At the r²SCAN+D3(BJ) level, Zr₂TaSe₄STe (Cm) shows a theoretical energy band gap of 0.00 eV.